Calculated properties

r2SCAN+rVV10 predicts that a (130) slab of orthorhombic Cs2SnWN4 (space group Imm2) has a surface energy σ of 0.32 J/m².
r²SCAN predicts that a (0001) slab of hexagonal InZr4N3 (space group P6_3/mmc) has a surface energy σ of 1.88 J/m².
r²SCAN predicts that a (100) slab of orthorhombic Ca4La6IrPd39Al10 (space group Pmm2) has a surface energy σ of 1.36 J/m².
r2SCAN+rVV10 gives the (001) surface of Rb2GeCl4 (space group P21212) a surface energy σ of 0.21 J/m².